Within vdW-DF3-opt2, C2N4O4Te3 [C2/c] (+2% uniaxial strain along [100]) is found to have a calculated bandgap energy of 0.70 eV.
Within r2SCAN+rVV10, MnPb₃O₈ [No. 166] is found to have a strong-absorption edge at α = 10 × 10⁴ cm⁻¹ of 2.078 eV, a R(589 nm) of 27.59 %, an index of refraction n for 589 nm light of 3.127, an extinction coefficient at 589 nm of 0.493, an index of refraction n for 193 nm light of 1.743 and an extinction coefficient at 193 nm of 1.026.
Within GGA-PBEsol, W₅Se₈ [No. 12] is found to have an electronic DOS in a window of about ±0.4 eV centered on the Fermi energy of 0.525 states/eV per atom.
Ru₃Ir₂Ni₂ [No. 166] was studied in optB86b-vdW, where its electronic DOS in a window of about ±0.2 eV centered on the Fermi energy equals 1.285 states/eV per atom.
Within MACE-MPA-0 (machine-learned potential), Y₃PdIn₅ [No. 189] (remark: without LO-TO splitting) is found to have a maximum zone-center phonon frequency (no LO-TO splitting) of 148 cm-1.
In8Al2P8BiSb [Pm] (+1% biaxial strain in the (010) plane) was studied in PET-OMat-S (machine-learned potential), where its E(ε) − E(0) equals 1.968 meV per atom and its average in-plane normal stress (+ tensile, − compressive) equals 1.098 GPa.
Ga₂AsSb [No. 160] was studied in MACE-MPA-0 (machine-learned potential), where its mean atomic volume equals 26.8 Å³ per atom.
Ta₃Al₂S₆ [No. 155] was studied in AM05, where its electronic DOS in a window of about ±0.4 eV centered on the Fermi energy equals 0.253 states/eV per atom.
Within r²SCAN, TiTaRe₃ [No. 42] (external pressure of 10 GPa) is found to have an electronic DOS in a window of about ±0.2 eV centered on the Fermi energy of 0.546 states/eV per atom.
WTi₃O₈ [No. 71] ((001)-plane biaxial strain: +1.2%) was studied in MACE-MPA-0 (machine-learned potential), where its mean atomic volume equals 11.3 Å³ per atom.
MgLi₂SiS₄ [No. 121] was studied in N12, where its θD from elastic constants equals 397.1 K.
Within HSE06, RhCu₅ [No. 155] is found to have a calculated bandgap energy of 0.00 eV.
AgCuAlInSe₄ [No. 82] was studied in GGA-PBEsol, where its lowest q = 0 optical phonon frequency ν_opt (minus sign if imaginary) equals 42.06 cm-1.
Within GGA-PBEsol, Ag2HgSiS3Se [Cm] (remark: without LO-TO splitting) is found to have a maximum zone-center phonon frequency (no LO-TO splitting) of 492 cm-1.
TbOF [No. 166] was studied in GGA-PBEsol, where its cell parameter a equals 3.800 Å, its lattice constant c equals 19.10 Å, its density ρ equals 8.089 g/cm3 and its mean distance to the closest neighbouring atom equals 2.322 Å. In the lab, it shows a = 3.844, c = 19.13 Å (rhombohedral, hexagonal axes). In the lab, TbOF (phase not stated) shows a density of 7.89 g/cm³.
Ru6Ge2Si [P-62m] was studied in PET-OMat-S (machine-learned potential), where its bulk modulus B equals 236 GPa.